DFT results

1. GaBAl10N12 (P1): PBE mean distance from B to its 4 nearest neighbours 1.669 Å
2. In2BN3 (Cmc21): PBEsol mean distance from B to its 4 nearest neighbours 1.611 Å
3. Ga2AlBP4 (Pm): PBEsol mean distance from B to its 4 nearest neighbours 2.069 Å, mean distance from Al to its 4 nearest neighbours 2.312 Å